First-principles data

[r2SCAN+U] potassium chromium tin fluoride (K2CrSnF6) (C2/m, monoclinic): energy above the ground-state hull = 173 meV atom⁻¹, crystal density = 3.61 g/cc, formation energy with SOC = -2.696 eV/atom